the reaction CHCCHCHCO* → CHCHCCH* + CO* on Ir(100) was studied in harmonic transition-state theory on r²SCAN+rVV10//rev-vdW-DF2 (remark: the same calculation in rev-vdW-DF2 missed its lab check on barriers), where its log10 of the forward rate constant in s⁻¹ (200 °C) equals 10.4, its log10 of the forward rate constant in s⁻¹ (300 °C) equals 10.9, its log10 of the forward rate constant in s⁻¹ (400 °C) equals 11.2 and its log10 of the backward rate constant in s⁻¹ (300 °C, per site at unit coverages) equals 0.7.
the reaction CH3CH(CH3)OH* → CH3CH(CH2)OH* + H* on Mo(110) precovered with 2.7 CH2CHCH2 per nm² (1.12 nm² cell) was studied in harmonic transition-state theory on rev-vdW-DF2 (remark: this method missed its lab check on clean surfaces' barriers; may be too fast, as any rise to the separated fragments isn't counted), where its log10 of the forward rate constant in s⁻¹ (200 °C) equals 3.1, its log10 of the forward rate constant in s⁻¹ (300 °C) equals 4.7 and its log10 of the forward rate constant in s⁻¹ (400 °C) equals 5.8.
the CH2* → CH* + H* step on Al-terminated D0₂₃-ZrAl3(110) was studied in harmonic transition-state theory on RPBE//rev-vdW-DF2, where its log10 of the forward rate constant in s⁻¹ (200 °C) equals 0.1, its log10 of the forward rate constant in s⁻¹ (300 °C) equals 2.4, its log10 of the forward rate constant in s⁻¹ (400 °C) equals 4.0 and its log10 of the backward rate constant in s⁻¹ (300 °C, per site at unit coverages) equals 6.1.
the elementary step RhCl(CO)2* → RhCl(CO)* + CO* on Rh(111) at an Zn precoverage of 15.9 nm⁻² (cell cross-section 1.01 nm^2) was studied in harmonic transition-state theory on rev-vdW-DF2 (remark: this method missed its lab check on clean surfaces' barriers; it may split as it lands; may be too fast, as any rise to the separated fragments isn't counted), where its log10 of the forward rate constant in s⁻¹ (200 °C) equals 2.6, its log10 of the forward rate constant in s⁻¹ (300 °C) equals 4.3 and its log10 of the forward rate constant in s⁻¹ (400 °C) equals 5.6.